First-principles data

Formula & Symmetry & Case & Theory & Remark & Result \\
\hline
hexagonal Nb5Ge3 & - & neutral germanium self-interstitial (Ge_i), 32-atom cell & HISS & - & electronic density of states near the Fermi level (within about 0.4 eV) 0.421 states/eV per atom \\
Y5Ge3 & P63/mcm & Ga substituting for Ge, 1 in 12 & DFT-PBEsol & - & electronic density of states near the Fermi level (within about 0.4 eV) 0.655 states/eV per atom \\
Ta3W2N5 & Amm2 & - & SOGGA & - & electronic density of states near the Fermi level (within about 0.4 eV) 0.347 states/eV per atom \\
Nb3Ir & Pm-3n & tantalum atom occupying an iridium lattice site (TaIr), 1 in 8 & TM & - & electronic density of states near the Fermi level (within about 0.4 eV) 0.753 states/eV per atom \\
HfTa2Pt2S10 & P-1 & chlorine atom occupying a sulfur lattice site (ClS) (next to 1 Hf and 2 Ta), 1 in 20 & HISS+SOC & - & electronic density of states near the Fermi level (within about 0.4 eV) 0.205 states/eV per atom \\
MnNb2S6 & - & neutral niobium vacancy (VNb) in a sheet, 27-atom cell & DFT-r2SCAN & not the ground state & electronic density of states near the Fermi level (within about 0.4 eV) 0.197 states/eV per atom; spin polarisation near the Fermi level 12.74 %; net magnetic moment of the simulation cell (spin only) 8.367 μB; maximum local spin moment 3.143 μB \\
Sc3AsTe & P21/m & In substituting for Sc (12-fold site), 1 in 18 & optB88-vdW & - & electronic density of states near the Fermi level (within about 0.4 eV) 0.788 states/eV per atom \\
Ta6Nb2CN3 & P2/m & - & rev-vdW-DF2 & - & electronic density of states near the Fermi level (within about 0.4 eV) 0.406 states/eV per atom \\